K2GeTeO6 (space group R3); r2SCAN+rVV10; net magnetization: 0.0 Bohr magnetons per atom
Sr2ScGaO5 (space group Ima2); DFT-PBE; net magnetization: 0.0 Bohr magnetons per atom